rev-vdW-DF2 run on ZnEt2 adsorbed on bare Pt(111), coverage 0.94 per nm², reacted: split into ZnC2H5 (on Pt) and C2H5 (on Pt), 1 Zn-C bond opened finished: shortest C-Pt bond length between adsorbate and surface = 2.09 angstrom